formula	symmetry	functional	result
Nb2O4IBr	Pm	rev-vdW-DF2	total magnetic moment per atom 0.00 μ_B/atom
Pt2InS3	P-3m1	r2SCAN, from the optical spectrum	intraband plasma frequency 2.52 eV